Calculated properties

crystal	symmetry	case	functional	remark	result
[Cu(CO3)(H2O)4] (solvent: water)	-	distorted octahedral, doublet, ligand bound by 2 O; ligand, in any protonation state: carbonate	ωB97M-V/SMD//B3LYP-D4 with no outer waters	-	IAO partial charge of Cu 1.37 e; net charge on the CO3 ligand from IAO population analysis -1.62 e; mean q_IAO per H₂O ligand 0.06 e; intrinsic atomic orbital (IAO) charge of the most positive hydrogen 0.438 e; spin population ρs(Cu) 0.71
HfF4(100) facet	-	reaction Hf* + 4 F* + 2 PMe3(g) → Hf vacancy + HfF4(PMe3)2(g) at a top Hf atom (originally bonded to 6 F), cell area 1.52 nm²	RPBE//r2SCAN+rVV10	not checked against measurements	energy change of the overall reaction per etched atom 0.05 eV
LaNiSi2	Cmcm	structure optimized with r2SCAN, axes chosen so that b > a > c	r2SCAN + spin-orbit coupling	-	areal ballistic conductance for transport normal to the (001) plane 0.587 ×10¹⁵ S/m²; areal ballistic conductance for transport normal to the (100) plane 0.500 ×10¹⁵ S/m²; areal ballistic conductance for transport normal to the (010) plane 0.359 ×10¹⁵ S/m²; areal ballistic conductance for transport normal to the (110) plane 0.497 ×10¹⁵ S/m²; areal ballistic conductance for transport normal to the (101) plane 0.533 ×10¹⁵ S/m²; areal ballistic conductance for transport normal to the (011) plane 0.578 ×10¹⁵ S/m²
HfI4 adsorbed on bare C54-TiSi2(001)	-	coverage 0.64 per nm², intact	r2SCAN+rVV10	the thin slab distorts; the surface is metastable, as it has a lower form	energy cost of deforming the surface to its adsorbed geometry 0.44 eV; ΔE_def of the adsorbate 3.20 eV; interaction energy of the deformed adsorbate and surface -8.49 eV; change in nonlocal dispersion energy on adsorption -0.90 eV; zero-point energy change upon adsorption (ΔZPE) 0.01 eV; highest harmonic vibrational frequency of the adsorbate 169 cm-1
(0001)-oriented α-quartz (SiO2) with 9.7 × 10¹⁴ geminal surface hydroxyls per cm²	-	etch step (*O)2Si(OH)2 + H2O(g) + H2O(g) → (*O)Si(OH)3 + *OH + H2O(g) (H2O breaking the Si-O back bond, with a second H2O as the proton's relay), in-plane cell area of 1.44 nm²	HSE06-D3(BJ)//r2SCAN+rVV10 with a CCSD(T) cluster correction	not checked against measurements; a better way to the gas may need less	desorption energy E_des of the volatile product 0.56 eV
the reaction BN(C(CH3)(NCH3))(CH3)* → Me-amd* + B* on Cu(111)	-	Me-amd: N,N'-dimethylacetamidinate	optB88-vdW//rev-vdW-DF2	not checked against measurements	surface reaction energy ΔE, each adsorbate in its own cell 1.90 eV
hydrogenated amorphous carbon (a-C:H, 36 at.% H, C96H54 cell)	-	one HCl molecule, at the bottleneck of one cell, ring of 27 C atoms, centered 1.48 Å from the nearest atom of the unperturbed glass, shortest H–C distance 1.45 Å	PBE0-D3(BJ) on r2SCAN+rVV10 geometries	not checked against measurements; the glass is a bond-switching model; for the intact gas, which may also react with the glass	activation energy for permeation, from the gas phase to the top of the easiest path through the glass 3.40 eV; diffusion barrier (highest point on the lowest-barrier path through the glass, relative to the lowest-energy site) 3.84 eV
monoclinic hafnium oxide	-	boron at an interstitial site (B_i), net charge -1 e	r2SCAN	-	Bader charge on a single O atom at 4.4 Å from the defect centre -1.35 e; Bader charge on a single Hf atom at 4.7 Å from the defect centre 2.64 e